DFT results

Cu3Au-type PtCu₃, cadmium dopant on a platinum site, 1 of 8 replaced
functional: DFT-HSE06
remark: doubtful
density of states within about 0.4 eV of the Fermi level: 0.192 states/eV per atom

Ga5 In1 Pt10 [P2/m, #10]
functional: DFT-r2SCAN
mean distance from Ga to its 12 nearest neighbours: 2.804 Å
mean distance from In to its 12 nearest neighbours: 2.870 Å